{"formula": "hexagonal SiC", "sg": "P6_3mc, No. 186", "case": "cleavage along a (0001) plane decorated with H interstitials, 4H polytype, θ = 6.1 H/nm² (1 per 2 primitive cells of the plane), uncharged cell, 1.89 Å interplanar spacing at the cut, one half Si-terminated and the other C-terminated", "xc": "r2SCAN", "largest atomic magnetic moment (at a rigid opening of 0.9 Å) [μB]": 0.08, "largest atomic magnetic moment (at a rigid opening of 1.4 Å) [μB]": 0.28, "largest atomic magnetic moment (at a rigid opening of 2.2 Å) [μB]": 0.40}